Computed values

Ge₂SiN₄ (space group R3m, No. 160) was studied in GGA-PBEsol, where its calculated smallest direct gap equals 1.904 eV. Within PET-MAD-S 1.6 (machine-learned potential), YSc₂N₃ (space group I4/mmm, No. 139) is found to have an elastic stiffness c44 of 144.7 GPa. Within SevenNet-l3i5 (machine-learned potential), Mg₂GeCuO₄ (space group R3m, No. 160) is found to have a cell volume per atom of 10.5 Å³ per atom. Within PET-OMat-S (machine-learned potential), B2 MoW (starting from the P4/mmm structure) is found to have a bulk modulus B of 273 GPa. Within GGA-PBEsol, K2S2O4ClF (space group Pm) (-1% uniaxial strain along [100]) is found to have an E(ε) − E(0) of 0.331 meV per atom and a uniaxial stress (+ tensile, − compressive) of -0.349 GPa. NbAlC₂ (space group P6₃mc, No. 186) was studied in MACE-MPA-0+D3(BJ) (machine-learned potential), where its cell volume per atom equals 13.1 Å³ per atom. Mg₂CaAs₂ (space group P3̄m1, No. 164) (+1.6% equibiaxial strain in (0001), other strain components zero) was studied in GGA-PBEsol, where its lowest optical phonon frequency at Γ (imaginary shown as negative) equals 106.7 1/cm and its mean electronic dielectric constant ε∞ equals 9.246. Within LDA, VCrS₄ (space group P6̄m2, No. 187) (+0.75% (0001) biaxial strain) (remark: doubtful) is found to have a cell volume per atom of 15.5 Å³ per atom. wurtzite AlP (+3% uniaxial strain parallel to [11̄00]) was studied in PBE+D4, where its calculated smallest direct gap equals 2.018 eV. In the lab, unstrained AlP (zincblende, F-43m) shows a smallest direct gap of 3.63 eV (at zone centre, extrapolated to 0 K). Within SCAN, Sn₂SrCaO₆ (space group P4/mmm, No. 123) is found to have an electron effective mass m* of 0.23 m0. Within GGA-PBEsol, ZnPtMg₂ (space group P4/mmm, No. 123) is found to have an E_form of -0.47 eV per atom. Zn₂SSe (space group P6₃mc, No. 186) (+3% equibiaxial strain in (0001), other strain components zero) was studied in GLLB-SC, where its calculated smallest direct gap equals 2.252 eV. SnGeSe₄ (space group P3̄m1, No. 164) was studied in MACE-MPA-0 (machine-learned potential) (remark: doubtful: it includes the strain energy of another functional's geometry), where its E_form equals -0.21 eV per atom. Within WC, Zn₂AgCo (space group P4/mmm, No. 123) (+1% equibiaxial strain in (001), other strain components zero) is found to have an average vF of 4.796 10⁵ m/s. SnZnO2 (space group P4mm) (at 0.5 GPa) was studied in mBJ, where its electron effective mass m* equals 0.56 m0. NbTaN₂ (space group P4/mmm, No. 123) was studied in SevenNet-l3i5 (machine-learned potential) (remark: without LO-TO splitting), where its highest optical phonon frequency at Γ equals 495 1/cm. cubic CdS (space group F4̄3m, No. 216) (+1.5% strain along [111], no Poisson relaxation) was studied in revPBE+D3, where its lowest optical phonon frequency at Γ (imaginary shown as negative) equals 240.0 1/cm. W₂Ta (space group Fmmm, No. 69) was studied in GGA-PBEsol, where its lowest optical phonon frequency at Γ (imaginary shown as negative) equals 119.9 1/cm. Within GGA-PBE, a sheet of WMoSe4 (-2% biaxial strain in its plane) is found to have a directionally averaged hole effective mass (harmonic mean) of 0.579 m0, an E(ε) − E(0) of 11.98 meV per atom and an average in-plane stress (tensile positive) of -2.997 N/m. Within MACE-MPA-0 (machine-learned potential), Co₁₀B₄CTe (space group I422, No. 97) (-1% (001) biaxial strain) is found to have an E(ε) − E(0) of 2.090 meV per atom and an average in-plane stress (σxx + σyy)/2 (tensile > 0) of -3.635 GPa. Ge₃SSeTe (space group Cm, No. 8) (+2.4% strain along [001], no Poisson relaxation) was studied in LAK, where its calculated smallest direct gap equals 0.342 eV. Within MACE-MPA-0 (machine-learned potential), Mg₆S₅Te (space group P3m1, No. 156) is found to have a cell volume per atom of 24.9 Å³ per atom. BiSb₃S₆ (space group R3m, No. 160) was studied in PBE+D3(BJ), where its cell volume per atom equals 24.1 Å³ per atom. GaInSe₂ (space group P4/mmm, No. 123) was studied in LDA, where its elastic-constant Debye temperature TD equals 239.8 K.